{"compound": "Sc2Se2Te", "space_group": "Immm", "system": "(100) surface, 3.9 Å film", "method": "r²SCAN", "specific surface energy [J m-2]": 0.63}
{"compound": "monoclinic TaTe3", "space_group": "P2_1/m, monoclinic", "method": "PET-MAD-S 1.6+D3(BJ) (machine-learned potential)", "remark": "without LO-TO splitting", "highest optical phonon frequency at Γ [cm⁻¹]": 194}
{"compound": "trigonal V3WAl2C2 (11-20) surface", "space_group": "P3m1, trigonal", "system": "5.8 Å thick film", "method": "r2SCAN+SOC", "electron work function [eV]": 3.98}
{"compound": "rhombohedral FrRb2Ag3As2", "space_group": "R-3m, rhombohedral", "system": "substitutional Si on the As site, 1 out of 8", "method": "PBEsol", "total magnetization of the cell [μB]": 0.999, "maximum site-projected spin moment [μB]": 0.133}